Computed values

RaGe3 (No. 166) by r2SCAN+rVV10 => heat of formation -0.3 eV atom⁻¹
InVO4 (No. 2) by r2SCAN+rVV10 => heat of formation -2.3 eV atom⁻¹
Ga2GeSiSe2 (No. 160) by r2SCAN+rVV10 => heat of formation -0.4 eV atom⁻¹
Cs2Be7FeHf8Te8 (No. 1) by r2SCAN+rVV10 => heat of formation -0.7 eV atom⁻¹
GaAl2Se3 (P-3) by r2SCAN+D4 => heat of formation -0.8 eV atom⁻¹
CsNb6W3Si18N36 (P-6m2) by r²SCAN => heat of formation -1.2 eV atom⁻¹
ordered chalcopyrite ZnSnP2 by HSEsol => heat of formation -0.2 eV atom⁻¹ [measured: formation enthalpy = -86.6 kJ/mol, or -0.224 eV/atom]
Mn6TiO8 (Fm-3m) by r²SCAN => heat of formation -2.2 eV atom⁻¹